First-principles data

tetragonal Ta2Co (I4/mcm)
functional: PBEsol+SOC
Fermi-surface rms of the electron group velocity: 0.29 ×10⁶ m/s
Allen–Dynes logarithmically averaged phonon energy: 16 meV
λ-weighted rms phonon frequency √⟨ω²⟩: 19 meV
λ⟨ω²⟩: 170 meV²
energy below which phonons contribute 50% of the EPC constant λ: 14 meV
energy of the highest-frequency phonon mode: 41 meV